Task: estimate the PBEsol (partly with r2SCAN force constants) + T-matrix and Boltzmann transport result for Ce on Ga's site in beta-Ga2O3 in C2/m (octahedral Ga site, charge +1, no free-carrier scattering, 1e20 defects/cm³) (remark: the same calculation in r2SCAN missed its lab check on dopants that give free carriers; the defect's scattering is probably a little low; the longest shear waves are probably too slow).
Answer: average inverse relaxation time for phonon-defect scattering at 1 THz 1.6 ns⁻¹

Q: What does r2SCAN + T-matrix and Boltzmann transport give for an Au_{i} center in β-Si3N4 (q = +1, defect density 1×10²⁰ cm⁻³, without phonon-carrier scattering) (remark: this method missed its lab check on dopants that give free carriers; the defect's scattering is probably a little low; this method makes the pure crystal's conductivity far too high)?
A: The average inverse relaxation time for phonon-defect scattering at 2 THz is 15 ns⁻¹, the average inverse relaxation time for phonon-defect scattering at 3 THz is 440 ns⁻¹, the average inverse relaxation time for phonon-defect scattering at 4 THz is 32 ns⁻¹, the average inverse relaxation time for phonon-defect scattering at 6 THz is 35 ns⁻¹, the average inverse relaxation time for phonon-defect scattering at 8 THz is 23 ns⁻¹ and the average inverse relaxation time for phonon-defect scattering at 12 THz is 33 ns⁻¹.

Task: estimate the PBEsol (partly with r2SCAN force constants) + T-matrix and Boltzmann transport result for a substitutional vanadium impurity at the Ga site in GaInZnO4 in R3m (modeled as ordered, q = +2 defects at 1E20/cm³, no phonon scattering by electrons or holes) (remark: the same calculation in r2SCAN missed its lab check on dopants that give free carriers; the defect's scattering is probably a little low; the real, disordered material conducts heat much less well).
Answer: average inverse relaxation time for phonon-defect scattering at 0.5 THz 0.011 ns⁻¹

Task: estimate the PBEsol (partly with r2SCAN force constants) + T-matrix and Boltzmann transport result for Re on Si's site in 3C-SiC in F-43m (charge +1, 2 unpaired electrons, no free-carrier scattering, 1e20 defects/cm³) (remark: the same calculation in r2SCAN missed its lab check on dopants that give free carriers; the defect's scattering is probably a little low; leaves out scattering by the defect's spin or reorientation).
Answer: average inverse relaxation time for phonon-defect scattering at 2 THz 5.4 ns⁻¹, average inverse relaxation time for phonon-defect scattering at 3 THz 210 ns⁻¹, average inverse relaxation time for phonon-defect scattering at 4 THz 360 ns⁻¹, average inverse relaxation time for phonon-defect scattering at 6 THz 69 ns⁻¹, average inverse relaxation time for phonon-defect scattering at 8 THz 82 ns⁻¹ and average inverse relaxation time for phonon-defect scattering at 12 THz 90 ns⁻¹

Task: estimate the HSE06 (partly with r2SCAN force constants) + T-matrix and Boltzmann transport result for a C_{i} center in zinc-blende GaP in F-43m (charge state +1, 1 unpaired electron, free-carrier scattering neglected, defect concentration 1 × 10²⁰ cm⁻³) (remark: the same calculation in r2SCAN missed its lab check on dopants that give free carriers; the defect's scattering is probably a little low; leaves out scattering by the defect's spin or reorientation; from a small supercell, whose images affect the defect strongly).
Answer: average inverse relaxation time for phonon-defect scattering at 0.5 THz 0.039 ns⁻¹, average inverse relaxation time for phonon-defect scattering at 1 THz 0.77 ns⁻¹, average inverse relaxation time for phonon-defect scattering at 1.5 THz 6.1 ns⁻¹, average inverse relaxation time for phonon-defect scattering at 2 THz 46 ns⁻¹ and average inverse relaxation time for phonon-defect scattering at 3 THz 63 ns⁻¹

Task: estimate the PBEsol (partly with r2SCAN force constants) + T-matrix and Boltzmann transport result for a Co_{i} center in cubic BAs (q = +1, S = 2/2, without phonon–carrier scattering, n_def = 1×10²⁰ cm⁻³) (remark: the same calculation in r2SCAN missed its lab check on dopants that give free carriers; leaves out scattering by the defect's spin or reorientation; from a small supercell, whose images affect the defect strongly).
Answer: average inverse relaxation time for phonon-defect scattering at 1.5 THz 0.22 ns⁻¹, average inverse relaxation time for phonon-defect scattering at 2 THz 0.86 ns⁻¹, average inverse relaxation time for phonon-defect scattering at 3 THz 9.6 ns⁻¹, average inverse relaxation time for phonon-defect scattering at 4 THz 110 ns⁻¹, average inverse relaxation time for phonon-defect scattering at 6 THz 84 ns⁻¹ and average inverse relaxation time for phonon-defect scattering at 8 THz 30 ns⁻¹

Task: estimate the PBEsol (partly with r2SCAN force constants) + T-matrix and Boltzmann transport result for a Pb_{Mg} center in MgO in Fm-3m (q = +2, defect density 1×10²⁰ cm⁻³, without phonon-carrier scattering) (remark: the same calculation in r2SCAN missed its lab check on dopants that give free carriers; the defect's scattering is probably a little low).
Answer: average inverse relaxation time for phonon-defect scattering at 2 THz 10 ns⁻¹, average inverse relaxation time for phonon-defect scattering at 3 THz 200 ns⁻¹, average inverse relaxation time for phonon-defect scattering at 4 THz 370 ns⁻¹, average inverse relaxation time for phonon-defect scattering at 6 THz 87 ns⁻¹, average inverse relaxation time for phonon-defect scattering at 8 THz 94 ns⁻¹ and average inverse relaxation time for phonon-defect scattering at 12 THz 220 ns⁻¹